{"formula": "monoclinic LaPdScSe3", "sg": "P2_1/m", "case": "p-type conduction", "xc": "r2SCAN with spin–orbit coupling", "remark": "The undoped crystal's own electrons and holes change the coefficient by 10 μV/K or more up to 10²⁰ per cm³ at 300 K, up to 10²⁰ at 600 K and up to 10²⁰ at 900 K, and the second set's often at heavier doping and lower temperature too. Those values, of which some even have their sign reversed, hang on the overlap, and on giving electrons and holes the same relaxation time. r2SCAN can close a real gap. HSE06 gives these bands a gap of 0.21 eV", "Seebeck coefficient at 900 K (doping 1e+20 per cm³) [μV/K]": -3}